First-principles data

Q: What does r2SCAN on r2SCAN+rVV10 geometries give for a B atom (bonded to 3 F, and to N of the surface) of intact adsorbed BF3 on bare AlN(10-10) (coverage 1.08 per nm²) (remark: at best metastable, as a reacted form is lower; a bond of the surface opens)?
A: The Bader charge of B (ground state) is 2.39 e, the Bader charge of B (with the core hole, counting its charge) is 1.88 e and the adsorbate's gain of Bader electrons with the core hole (which overstates the charge transfer) is 0.83.